Simulation summary

compound  symmetry  system  theory  remark  result
one Ru atom filling a single Si vacancy 5.4 Å beneath the Sc-terminated (010) facet of ScSi  -  setting with b > a > c  r²SCAN+rVV10 on rescaled rev-vdW-DF2 geometries  the same calculation in rev-vdW-DF2 missed its lab check on pure metals; run without spin, though it may be magnetic  substitution energy (Ru taken from solid Ru, Si returned to solid Si) 1.38 eV
a-In-Zn-O (cation ratio In:Zn = 2:1)  -  O atom (bonded to 3 In and 1 Zn; 2.78 Å from the defect) at an O vacancy with one H 3.3 Å away (charge -1; as H on metal; the missing O was bonded to 3 In and 1 Zn; the metals nearest to the vacant site are In at 1.8 Å, In at 1.9 Å, In at 2.0 Å, In at 3.4 Å and In at 3.5 Å)  r2SCAN  not checked against measurements; a learned potential made the glass; metals trap two of the electrons, and in HSE06 such forms are almost never as stable as charge +1; without the cell's charged background, about 0.2 eV higher per unit of positive charge; with the core hole its sign may differ  initial-state O 1s binding-energy shift (relative to its element's mean in the defect-free film) 0.56 eV; initial-state O 1s binding-energy shift (relative to the same atom without the defect) 0.34 eV
CoAl  Pm-3m  relaxed [111] tensile loading at a fixed hydrostatic pressure of 4 GPa, with the pressurized crystal as the stress and strain reference  r2SCAN  run without spin, though a magnetic state lies lower at the highest stress  transverse strain (along [1-10], at 1% tensile strain) -0.2 %; transverse strain (along [1-10], at 2.5% tensile strain) -0.5 %; transverse strain (along [1-10], at 5% tensile strain) -0.9 %; transverse strain (along [1-10], at 7.5% tensile strain) -1.4 %; transverse strain (along [1-10], at 10% tensile strain) -1.8 %; transverse strain (along [1-10], at 12.5% tensile strain) -2.3 %
α-cristobalite SiO₂(101) with 4.9 F per nm², after adding 0.6 HF per nm²  -  recoil ejection of SiF(OH) from the surface, SiF(OH) with 2 Si-O bonds to the surface given 17.18 eV of translational energy straight out along the normal, its Si starting 1.47 Å under the highest atom, single run in a 1.63 nm² cell at 0 K  r²SCAN molecular dynamics  -  gain in potential energy (at 7.5 fs) 2.49 eV; gain in potential energy (at 16.77 fs) 6.18 eV; gain in potential energy (at 26.88 fs) 9.10 eV; gain in potential energy (at 44.05 fs) 11.89 eV; gain in potential energy (at 74.57 fs) 13.19 eV
reaction Ir(MeCp)(cod)* → Ir(cyclo[C(CH2)CHCHCHCH])(cod)* + H* on Ir(111) precovered with 7.4 O per nm²  -  1.61 nm² cell, cod: 1,5-cyclooctadiene  optB88-vdW//rev-vdW-DF2  the same calculation in rev-vdW-DF2 missed its lab check on clean surfaces' barriers; it binds differently on the clean surface  energy of the transition state less that on the clean surface, both relative to the gas 0.40 eV
hexagonal MoTe₂ (2H, P63/mmc) with 6.25% F occupancy of the Te site (1.6×10²¹ F atoms/cm³)  -  bulk layered host, neutral dopants in periodic supercell geometry, lattice held at undoped r2SCAN+rVV10 values, site sym. 3m, w/o SOC  TASK on r²SCAN+rVV10 geometries  not checked against measurements; another form is close in energy, and other methods may prefer it  calculated mean energy of the minority-spin impurity band in the gap (above the valence band edge) 0.93 eV; calculated bottom of the minority-spin impurity band in the gap (above the valence band edge) 0.55 eV; calculated top of the minority-spin impurity band in the gap (above the valence band edge) 1.57 eV; filling of the minority-spin impurity band in the gap 2 %; share on F of the minority-spin impurity band in the gap 1 %; share on F's neighbors of the minority-spin impurity band in the gap 62 %
structurally amorphous Mo₆₀N₁₅O₂₅  -  simulated melt quench, clamped nuclei  r²SCAN + Kubo-Greenwood on PBEsol geometries  this method missed its lab check on glasses; a learned potential made the glass  residual resistivity 248 μΩ cm
S at the Σ5 (310)[001] symmetric tilt grain boundary in bcc W  -  one solute atom per 0.79 nm²  PBEsol  only its sign in r2SCAN was checked against measurements  Rice-Wang change in the work of separation per solute atom (negative if embrittling) (solute at its most stable site on either fracture surface) -2.67 eV
amorphous In-Ga-Zn-O (In:Ga:Zn = 2:3:1)  -  O atom (neighbours Ga at 1.86 Å (which has 4 O), Zn at 1.88 Å (4 O), In at 2.10 Å (6 O)), pristine structure from quench run 8, 1 eV line broadening, absolute energy scale set by the measured peak of ZnO  LAK with a full core hole on r²SCAN geometries  such values missed their lab check; a learned potential made the glass  onset of the O K-edge absorption (where the cross-section reaches 0.25 Mb) 532.07 eV; centroid of the O K-edge absorption (over 528 to 548 eV) 538.38 eV; peak energy of the O K-edge absorption (1st of 2 peaks) 533.9 eV; peak energy of the O K-edge absorption (2nd of 2 peaks) 538.7 eV
SF6 adsorbed on fluorinated bixbyite In2O3(111), with 3.4 bridging F per nm²  -  coverage 0.56 per nm², intact  r²SCAN+rVV10  -  net Bader charge on the adsorbate -0.03 e; vacuum level shift on adsorption -0.28 eV
AlCl₃I* → AlCl₃* + I*, Al/Cu-terminated η2-CuAl(001), axes b < c < a  -  -  r²SCAN+rVV10//rev-vdW-DF2  the same calculation in rev-vdW-DF2 missed its lab check  activation barrier from the adsorbed reactant 0.10 eV
HfZrO4  Pc  La on Zr's site next to a vacancy of O, on the O site with 1 Hf + 2 Zr neighbours at a mean 2.11 Å, net spin 0 μB at charge +1 and 1 μB at charge 0  r2SCAN  such barriers missed their lab check, and real ones can be far lower  Marcus capture barrier (electron capture at charge +1) 0.02 eV
AlI3 adsorbed on Al-terminated Al3Ti(110) precovered with 10.0 Cl per nm²  -  1.4 nm² cell  optB88-vdW//rev-vdW-DF2  the same calculation in rev-vdW-DF2 missed its lab check on clean surfaces; the surface itself rearranges; an adsorbed state may be short-lived; it may split as it lands; the layer has a lower arrangement that the search missed; may include a further rebuilding of the surface; it binds differently on the clean surface  change in adsorption energy from the clean surface (positive if weaker) 1.30 eV
theta-Al₂O₃  C2/m  Si–Hf defect pair (Si_{Al}–Hf_{Al}), charge state -2, Cs symmetry  PBEsol at r²SCAN's lattice  -  mean distance from Si to 3 O neighbours (for the defect's Si) 1.740 Å
a-In-Zn-O (cation ratio In:Zn = 1:2)  -  O atom (bonded to 1 In and 3 Zn; 2.74 Å from the defect) at an O vacancy with one H 4.2 Å away (charge -1; as H on metal; the missing O was bonded to 2 In and 2 Zn; the metals nearest to the vacant site are In at 1.6 Å, Zn at 2.0 Å, Zn at 2.5 Å, In at 3.1 Å and Zn at 3.3 Å)  HSE06 on r²SCAN geometries  such values missed their lab check; a learned potential made the glass; it may ionize in a larger cell; metals trap two of the electrons, and in HSE06 such forms are almost never as stable as charge +1  quadrupole coupling C_Q of ¹⁷O -1.97 MHz
Ti-doped polar orthorhombic Hf₀.₅Zr₀.₅O₂ (Pca2₁) with Ti on 12.5% of cation sites  -  +2% biaxially strained (111) film, disorder represented by a single Hf₁₄Zr₁₄Ti₄O₆₄ SQS, concerted polarization flip along the tetragonal pathway  LDA  the same calculation in r2SCAN+rVV10 missed its lab check; real films switch at far lower fields  intrinsic coercive field from the path's steepest slope (forward) 9.6 MV/cm; intrinsic coercive field from the path's steepest slope (backward) 9.3 MV/cm
Zn₂SnO₄ (P₄₁₂₂) with 12.5% of the Sn sites occupied by Zr (1.5×10²¹ cm⁻³)  -  neutral dopants in a periodic supercell, undoped r2SCAN lattice parameters, without SOC  LAK on r²SCAN geometries  not checked against measurements  band velocity relative to the undoped band's (corrected for the array's band folding, conduction band, at the level that one electron per dopant would reach) 1; spectral weight kept by the unfolded band (conduction band, at the level that one electron per dopant would reach) 94 %; share of the band on Zr (conduction band, at the level that one electron per dopant would reach) 0.9 %; share of the band on the replaced atom before doping (conduction band, at the level that one electron per dopant would reach) 2.8 %
diamond-cubic Ge  -  Sn–N defect pair (Sn_{Ge}–N_{Ge}), most stable geometry for each charge state  r2SCAN  -  lowest principal value of the elastic dipole (positive if it expands the crystal) (charge +1, Fermi level at the valence band top) -6.2 eV; middle principal value of the elastic dipole (positive if it expands the crystal) (charge +1, Fermi level at the valence band top) -6.2 eV; highest principal value of the elastic dipole (positive if it expands the crystal) (charge +1, Fermi level at the valence band top) -5.6 eV
wurtzite ZnO  -  Pb on the Zn site (Pb_{Zn}), uncharged defects at 1E20/cm3, 300 K, relaxation-time approx.  r²SCAN + T-matrix and Boltzmann transport  this method missed its lab check  phonon frequency (below which 50% of the heat is carried) 2.9 THz; phonon mean free path (below which 50% of the heat is carried) 34 nm
single antimony adatom at an A-type step, with its square microfacet, on Cu(111)  -  -  transition-state theory on PBEsol with r²SCAN+rVV10's prefactor  the same calculation in r2SCAN+rVV10 missed its lab check on barriers; the prefactor is assumed, and may be tenfold off  rate per path of descending the step by exchange (25 °C) 5.5e+09 s⁻¹; rate per path of descending the step by exchange (100 °C) 1.7e+10 s⁻¹; rate per path of descending the step by exchange (250 °C) 6.4e+10 s⁻¹
alpha-GaN  -  Li–F defect pair (Li_{Ga}–F_{N}), in the q = 0 charge state  r2SCAN  -  Bader charge of N (mean over 2 atoms 4.0 Å from the defect's centre) -1.61 e
perovskite-phase SrZrO₃ with 2 sodium substituted for strontium and 1 oxygen vacancy for every 8 formula units  -  unstressed, most stable arrangement identified, Pm space group, pseudo-cubic notation with a ≤ b ≤ c  PBEsol  the same calculation in r2SCAN+rVV10 missed its lab check; the cell is polar, so this may be a frozen ferroelectric's response  soft-mode frequency along a 76 cm-1; soft-mode frequency along b 206 cm-1; soft-mode frequency along c 97 cm-1; soft-mode share of the ionic permittivity along a 0.20; soft-mode share of the ionic permittivity along b 0.15; soft-mode share of the ionic permittivity along c 0.12
a-Ga-Zn-O (cation ratio Ga:Zn = 1:2)  -  Zn atom (bonded to 4 O; 3.70 Å from the defect) at an O vacancy holding one H (charge -1; as H on metal; the missing O was bonded to 1 Ga and 2 Zn; nearest metals Zn at 1.5 Å, Ga at 1.6 Å, Zn at 1.9 Å, Ga at 3.2 Å and Zn at 3.2 Å)  r2SCAN  such values missed their lab check; a learned potential made the glass; metals trap two of the electrons, and in HSE06 such forms are almost never as stable as charge +1  quadrupole coupling C_Q of ⁶⁷Zn 19.0 MHz; field-gradient asymmetry η 0.43
polar orthorhombic (Pca21) HfO₂ with Sc on 9.38% of the cation sites and V on 9.38% of the cation sites  -  zero external stress, random alloy modelled by one Hf₂₆Sc₃V₃O₆₄ SQS  HSE06  not checked against measurements  calculated band gap (counting any defect levels) 3.31 eV